Calculated properties

r²SCAN predicts that GaPO2S2 [C2] has a second-order elastic constant C11 of 49.8 GPa, a second-order elastic constant C12 of 33.9 GPa, a second-order elastic constant C13 of 7.7 GPa, a second-order elastic constant C22 of 66.1 GPa, a second-order elastic constant C23 of 20.6 GPa and a second-order elastic constant C33 of 59.6 GPa.
r²SCAN predicts that KCaP3O9 [P-6c2] has a second-order elastic constant C11 of 77.2 GPa, a second-order elastic constant C12 of 28.2 GPa, a second-order elastic constant C13 of 36.2 GPa, a second-order elastic constant C33 of 76.8 GPa and a second-order elastic constant C44 of 22.2 GPa.
r²SCAN+rVV10 and r²SCAN gives Ba2LaInSe5 [Cmc21] a second-order elastic constant C44 of 18.5 GPa, a second-order elastic constant C55 of 33.2 GPa and a second-order elastic constant C66 of 23.7 GPa.
r²SCAN predicts that Ca2BiSbO6 [R3] has a second-order elastic constant C15 of -12.1 GPa.
r²SCAN gives ε-VO(PO4) [Cc] a second-order elastic constant C11 of 229 GPa, a second-order elastic constant C12 of 60.6 GPa, a second-order elastic constant C13 of 58.7 GPa, a second-order elastic constant C22 of 79.9 GPa, a second-order elastic constant C23 of 10.1 GPa and a second-order elastic constant C33 of 94.3 GPa.
r²SCAN predicts that chalcopyrite CuAlSe2 has a second-order elastic constant C11 of 97.9 GPa, a second-order elastic constant C12 of 57.2 GPa, a second-order elastic constant C13 of 60.0 GPa, a second-order elastic constant C33 of 100 GPa, a second-order elastic constant C44 of 43.3 GPa and a second-order elastic constant C66 of 42.4 GPa.
r²SCAN gives BaCu2SnS4 [C2] a second-order elastic constant C46 of -4.8 GPa.
r²SCAN gives beta-B2O3 a second-order elastic constant C11 of 494 GPa, a second-order elastic constant C12 of 40.5 GPa, a second-order elastic constant C13 of 48.8 GPa, a second-order elastic constant C22 of 329 GPa, a second-order elastic constant C23 of 41.8 GPa and a second-order elastic constant C33 of 516 GPa.
r²SCAN gives Zn2Sn2AsP3 [C2] a second-order elastic constant C46 of 0.0 GPa.
r²SCAN gives AgScSe2 [P212121] a second-order elastic constant C11 of 87.9 GPa, a second-order elastic constant C12 of 43.2 GPa, a second-order elastic constant C13 of 49.4 GPa, a second-order elastic constant C22 of 92.4 GPa, a second-order elastic constant C23 of 57.7 GPa and a second-order elastic constant C33 of 105 GPa.
r²SCAN predicts that FeAs4 [C222_1] has a second-order elastic constant C11 of 268 GPa, a second-order elastic constant C12 of 69.3 GPa, a second-order elastic constant C13 of 34.4 GPa, a second-order elastic constant C22 of 219 GPa, a second-order elastic constant C23 of 30.5 GPa and a second-order elastic constant C33 of 251 GPa.
r²SCAN+U and HSE06 predicts that LaZnFeSnO6 [Pc] has a second-order elastic constant C44 of 59.4 GPa, a second-order elastic constant C55 of 79.6 GPa, a second-order elastic constant C66 of 60.5 GPa, a second-order elastic constant C15 of -5.2 GPa, a second-order elastic constant C25 of -4.7 GPa and a second-order elastic constant C35 of 6.4 GPa.